First-principles data

Sr$_{2}$ZrRuO$_{6}$ (P4/mbm, #127) was studied in MACE-MPA-0 (machine-learned potential), where its E$_{form}$ equals -2.66 eV/atom.
Within PET-MAD-S 1.6 (machine-learned potential), Ga$_{3}$Al$_{2}$P$_{3}$As$_{2}$ (Imm2, #44) is found to have an E$_{form}$ of -0.56 eV/atom.
A sheet of SnS was studied in HSE06@PBE, where its calculated electronic band gap equals 1.72 eV.
Within DFT (r2SCAN), a sheet of SnGeO$_{2}$ is found to have an IP of 5.65 eV.